Computed values

- gas-phase dissociative electron attachment e⁻ + TaF4(OiPr) → TaF3(OiPr)⁻ + F: ωB97M-V//ωB97X-D3(BJ) (remark: not checked against measurements) Eth (thermochemical, 0 K) 4.57 eV